First-principles data

Crystal & Space group & Case & Theory & Remark & Result \\
\hline
otherwise H-covered Si(001) with a (2×1) reconstruction & - & reaction SnCl4(g) → SnCl3* + Cl* (dissociative adsorption; SnCl3 goes to the Ge atom and Cl to the Si atom) at neighbouring atoms of two dimers in one row (bare Si and bare Ge), 2.36 nm² surface cell & r2SCAN+rVV10 & - & ZPE shift of the initial-state adsorption energy (before reaction) 0.00 eV; zero-point energy correction to the reaction energy from the separated reactants to the product 0.03 eV \\
reaction AlH(CH3CH(CH3)O)* → Al(CH3CH(CH3)O)* + H* on Al-terminated Al3Ti(110) & - & - & rev-vdW-DF2 & this method missed its lab check & Ea from the adsorbed reactant 0.86 eV \\
gas-phase oxidative addition Ru(C2H5)Cp(CO) + HCl → RuH(C2H5)CpCl(CO) & - & - & transition-state theory with Eckart tunneling on PBE0-D3(BJ)//ωB97X-D3(BJ) & the same calculation in ωB97M-V missed its lab check on rates; may be far slower at low pressure & log10 of the bimolecular rate constant in cm³/(molecule·s) at 100 °C (high-pressure limit) -17.0; log10 of the bimolecular rate constant in cm³/(molecule·s) at 200 °C (high-pressure limit) -16.0; log10 of the bimolecular rate constant in cm³/(molecule·s) at 300 °C (high-pressure limit) -15.3; log10 of the bimolecular rate constant in cm³/(molecule·s) at 400 °C (high-pressure limit) -14.8 \\
aqueous conversion of [Ni(C6H5O2)(H2O)4]⁺ (octahedral, triplet, ligand bound by 1 phenolic O and 1 phenolic OH, protonated at coordinated phenolic O) to [Ni(C6H5O2)(H2O)5]⁺ (octahedral, triplet, ligand bound by 1 phenolic O, protonated at phenolic O) & - & balanced by liquid water; ligand, in any protonation state: catecholate & LC-ωPBE-D3(BJ)/SMD//B3LYP-D4 with no outer waters & not checked against measurements & standard free energy change ΔG° at 25 °C 21.1 kJ/mol \\
amorphous In-Ga-Zn oxide (In:Ga:Zn = 4:2:3) & - & O atom (bonded to 1 In and 2 Ga at 1.84 to 2.10 Å), defect-free, quenched sample 5 & r2SCAN & such values missed their lab check; a learned potential made the glass & C_Q(¹⁷O) 4.92 MHz; asymmetry parameter η of the electric field gradient tensor 0.20 \\
amorphous Al2O3 on an amorphous InGaZnO4 substrate & - & O atom (bonded to 3 Al at 1.73 to 1.93 Å; 2.2 Å from the defect's centre; 2.3 Å into the amorphous Al2O3 from the interface) at an O vacancy (charge +2; 0.4 Å into the amorphous Al2O3 from the interface) in a stack & HSE06 ΔSCF & atoms' shifts narrowly missed their lab check; one small model of the interface; includes a wider rearrangement of the stack; atoms move off their sites & change in the same atom's O 1s binding energy on introducing the defect 0.86 eV \\
CO on Te's site in free-standing monolayer 2H-MoTe2 & - & - & dielectric-dependent range-separated hybrid r2SCAN & - & q at EF = E_VBM + Eg/2 0.00 e; highest thermodynamically stable charge state 1 e; stable charge state, min. -1 e \\
aqueous conversion of [Zn(C6H5O3)(H2O)4]⁺ (octahedral, singlet, ligand bound by 1 carbonyl O and 1 phenolic O) to [Zn(C6H5O3)(H2O)2]⁺ (tetrahedral, singlet, ligand bound by 1 carbonyl O and 1 phenolic O) & - & balanced by liquid water; ligand, in any protonation state: maltolate & r2SCAN-D4/SMD//B3LYP-D4 with no outer waters & not checked against measurements & standard free energy change ΔG° at 25 °C 26.9 kJ/mol \\
zinc-blende InSb & #216 & Y-for-In substitution (Y_In), chemical potentials referenced to the elemental phases & r2SCAN+rVV10 with HSE06 band edges & an unsure finite-size correction; not checked against measurements & formation energy (EF = Eg/2) -0.67 eV; lowest-formation-energy charge state at midgap 0.00 e \\
cubic Cu & #225 & free-standing [110] NW (diameter 0.76 nm), 10 atoms per unit cell & r2SCAN & this method missed its lab check on elements' work functions & work function 4.54 eV \\
benzene adsorbed on Mo(110), with half a layer of O in threefold hollows (2×1) & - & coverage 0.89 per nm², intact & r2SCAN+rVV10 & not checked against measurements & adsorbate binding energy Eb (more negative = stronger binding) -0.75 eV \\
BaTiO3 (perovskite, 8 f.u. cell, 1 Ga in place of Ti, 1 F in place of O) & - & T = 0 K, single domain, strain fixed at the zero-stress geometry, most favorable configuration found, SG Cm, pseudocubic a ≤ b ≤ c & PBEsol & the same calculation in r2SCAN+rVV10 missed its lab check; seems to include a switch that may be irreversible; the cell is polar, so this may be a frozen ferroelectric's response & effective k value along b over ±1 MV/cm 179; induced polarization along b at 1 MV/cm (stiffer sense) 6.60 μC/cm²; charged energy density for a b-axis field of 1 MV/cm with the dielectrically stiffer polarity 2.82 J/cm³; P_ind along b at 1 MV/cm (softer field polarity) 24.99 μC/cm²; stored energy density U under an electric field of 1 MV/cm in the more polarizable sense along b 3.70 J/cm³ \\
bare W(110) & - & methoxo(methyl)bis(methylcyclopentadienyl)hafnium adsorbed on a full inhibitor layer of butanethiol (bound by BuSH → C4H9* + S* + ½ H2; 2.7 per nm²), less one molecule per cell,, 1.48 nm² cell & transition-state theory on rev-vdW-DF2//r2SCAN+rVV10 & not checked against measurements; with estimated vibrations & Ea(molecular desorption, 250 °C) in the Arrhenius rate law 0.85 eV; log10(k_des/s⁻¹) for molecular desorption at 150 °C 8.6; log10(k_des/s⁻¹) for molecular desorption at 250 °C 10.6; log10(k_des/s⁻¹) for molecular desorption at 350 °C 11.9 \\
uncovered (110) surface of TiO2 in the rutile structure & - & etch step CH3Cl(g) → CH3 (on 1 O) + Cl (on 1 Ti) (CH3Cl breaking its C-Cl bond), 1.15 nm² surface cell & r2SCAN+rVV10 & sensitive to the slab's thickness & ZPE correction to the activation energy from the adsorbed state -0.02 eV; ΔZPE of the transition state relative to the separated reactants 0.02 eV; zero-point energy change upon adsorption prior to reaction 0.04 eV; zero-point energy correction to the reaction energy, from separated reactants to product 0.05 eV \\
Y2Au2Sn & P42/mnm & r2SCAN structure & r2SCAN+SOC + Boltzmann transport with a constant mean free path & the same calculation in r2SCAN missed its lab check; so anisotropic that a polycrystal's value can lie far from the mean & low-field ordinary Hall constant at 295 K for a field applied along the a direction (positive if hole-like) -7.57 ×10⁻¹⁰ m³/C; low-field ordinary Hall coefficient RH at 295 K for B ∥ c 4.27 ×10⁻¹⁰ m³/C; directionally averaged low-field Hall coefficient R0 at T = 295 K -3.62 ×10⁻¹⁰ m³/C \\
free-standing fluorite-type CeO2 (Fm-3m) nanosheet with (100) faces and 6 cation layers & - & 29 Å² surface cell, 1 NH3 added to each of the top and bottom faces & r2SCAN+rVV10 & the same calculation in HSE06 missed its lab check; sensitive to the arrangement of H; the k-mesh can miss a band edge & IE from the bulk valence band edge (two-face mean) 6.38 eV \\
two-atom system of uncharged Ge and Ba in free space & - & energies in the center-of-mass system, collision at zero impact parameter, lowest state found & scalar-relativistic ωB97M-V & not checked against measurements & distance of closest approach at 1000 eV 0.668 angstrom; distance of closest approach at 3000 eV 0.4715 angstrom \\
hydrogenated amorphous silicon carbide (a-SiC:H, 42 at.% H, Si40C44H60 cell) & - & reaction Si-Si + H2O → Si-OH + H-Si of one molecule with one Si-Si bond, minimum over the sampled bonds of this type & rev-vdW-DF2 on r2SCAN+rVV10 geometries & the same calculation in r2SCAN+rVV10 missed its lab check on reaction energies; the glass is a bond-switching model & ΔrE relative to the infinitely separated molecule and glass, negative if exoergic -1.27 eV \\
aqueous oxidation of the Si-Si bond of Si(BH3⁻)(SiH3)(OH)-SiH3 (a cluster model of silicon with boron) by H2O2 & - & 3 additional explicit water molecules, 1 M etchant, single-step oxidation & ωB97M-V/SMD//B3LYP-D4 & this method missed its lab check & Gibbs free energy of activation ΔG‡ at 25 °C for the greatest climb from the reactants or any previously reached minimum 129.9 kJ/mol; log₁₀(k_TST/s⁻¹) per bond (25 °C, [etchant] = 1 M) -10.0; per-bond log_10(k_TST/L mol⁻¹ s⁻¹) at 25 °C in the dilute limit -10.0 \\
single Cr adatom on a free-standing pristine InSe monolayer & - & adsorption minimum, periodically repeated 64-atom sheet & HSE06+rVV10 on r2SCAN+rVV10 geometries & - & highest occupied molecular orbital (HOMO) energy with respect to the vacuum on the atom's side of the sheet -5.37 eV; LUMO energy relative to the vacuum level on the atom's side -4.03 eV \\
rhombohedral perovskite LaAlO3 & - & Cu-for-Al substitution (Cu_Al), charge-state-specific ground-state geometry & r2SCAN & rough, as the host's stress is far from linear; the supercell may bias an open shell's anisotropy; not checked against measurements & biaxial strain coefficient of the formation energy ((001) plane, tensile strain positive) in charge state -1, Fermi energy at the valence-band maximum -172 meV/%; lowest slope of formation energy vs. tensile strain among defect orientations, uniaxial stress along [100], charge -1, Fermi level at the valence band maximum -49 meV/%; max ∂E_form/∂ε for [100] uniaxial stress, tension positive, maximum taken over orientations, charge state q = -1, εF = VBM -33 meV/% \\
the reaction Nb(CH3)Cl2* → Nb(CH3)Cl* + Cl* on Si-terminated NbSi2(10-12) & - & - & harmonic transition-state theory on RPBE//rev-vdW-DF2 & - & 300 °C reverse rate constant per site at unit coverages, log10(k/s⁻¹) 7.8 \\
bare TiN(100) slab & - & reaction Hf(NMe2)4 → C8H23HfN4* + H* (by C-H scission, with the H going to the surface's N; Hf(NMe2)4 = tetrakis(dimethylamido)hafnium), 1.16 nm² supercell & r2SCAN+rVV10 & not checked against measurements & ΔE_rxn (separated reactants → adsorbed products) -1.96 eV \\
the reaction SiBr3CH3* → SiBr2CH3* + Br* on Si-terminated TiSi(210) (axes b < c < a) & - & - & RPBE//rev-vdW-DF2 & the reactant is unbound in this method, so this means little & Ea from the adsorbed reactant 0.23 eV \\